First-principles data

With LDA, we obtain for Pb3SSe2 (space group P-3m1, #164) an incompressibility of 59 GPa.
Calculations on ordered GaP0.5Sb0.5 (space group P-4m2, #115) (lattice fixed to that of In2PSb) with LDA yield a computed energy gap of 0.00 eV.
Calculations on Pt3TeSe5 (space group P31m, #157) (under uniaxial strain of +1.5% in the [11-20] direction) with rev-vdW-DF2 yield a cell volume per atom of 21.5 Å³/atom.
With LDA, we obtain for Cd2MgF6 (space group P-3m1, #164) a Voigt–Reuss–Hill shear modulus of 34.01 GPa, an aggregate Young's modulus Y (VRH) of 93.57 GPa, a second-order elastic constant C11 of 159.8 GPa, a second-order elastic constant C12 of 103.7 GPa and a second-order elastic constant C13 of 108.8 GPa.